Calculated properties

## Ti6InGaSe [F-43m]
revPBE0 results
remark: doubtful: it includes the strain energy of another functional's geometry
energy of mixing from Ti6Ga2Se and Ti6In2Se in the Fm-3m structure: 5.811 meV/atom